DFT results

## Mg2FeIr5B2 (P4/mbm)
DFT-r2SCAN results
formation enthalpy: -0.49 eV atom⁻¹

## SrCu$_5$As$_3$ (Cmcm, No. 63)
DFT-r2SCAN results
formation enthalpy: -0.34 eV atom⁻¹

## tungsten pentachloride (WCl$_5$) (C2/m, No. 12)
r2SCAN+U+rVV10 results
formation enthalpy: -0.96 eV atom⁻¹
observed: formation enthalpy -512.96 kJ/mol, or -0.88608 eV/atom (single crystal, 298.15 K, from gas enthalpy less sublimation heat, uncertainty 41.8, vapour pressure)

## Hf8Rh3Ag (P4/mmm)
DFT-r2SCAN results
formation enthalpy: -0.51 eV atom⁻¹

## UNi$_2$Si$_2$ (I4/mmm, No. 139)
DFT-r2SCAN results
formation enthalpy: -0.70 eV atom⁻¹

## Fr2MnS2 (Ibam)
r2SCAN+rVV10 results
formation enthalpy: -1.30 eV atom⁻¹

## ZnIn$_2$Ga$_6$ (P2/m, No. 10)
DFT-r2SCAN results
formation enthalpy: 0.09 eV atom⁻¹

## K$_4$Pa$_3$NpN$_8$ (R$\bar{3}$m, No. 166)
DFT-r2SCAN results
formation enthalpy: -1.32 eV atom⁻¹

## HoNiGa$_4$ (Cmcm, No. 63)
DFT-r2SCAN results
formation enthalpy: -0.57 eV atom⁻¹

## CePdSi (P63/mmc)
DFT-r2SCAN results
formation enthalpy: -0.93 eV atom⁻¹

## Sc$_2$Co$_5$SiB$_2$ (P4/mbm, No. 127)
DFT-r2SCAN results
formation enthalpy: -0.53 eV atom⁻¹

## Pt$_2$Cu$_3$ (C2/m, No. 12)
DFT-r2SCAN results
formation enthalpy: -0.14 eV atom⁻¹

## NiPtZn$_2$ (Fm$\bar{3}$m, No. 225)
DFT-r2SCAN results
formation enthalpy: -0.42 eV atom⁻¹

## Ti$_5$InSb$_2$ (I4/mcm, No. 140)
DFT-r2SCAN results
formation enthalpy: -0.48 eV atom⁻¹

## La$_6$Sn$_2$Si (Amm2, No. 38)
DFT-r2SCAN results
formation enthalpy: -0.69 eV atom⁻¹

## C$_{16}$H$_{16}$O$_5$S (P$\bar{1}$, No. 2)
r2SCAN+rVV10 results
formation enthalpy: -0.25 eV atom⁻¹